r2SCAN+rVV10 gives Ga<sub>3</sub>In<sub>2</sub>NAs<sub>4</sub> [R3m, No. 160] (under biaxial strain of +3% in the (0001) plane, other dimensions fixed) a strain energy per atom of 21.09 meV/atom and a mean in-plane normal stress in the tension-positive convention of 4.777 GPa.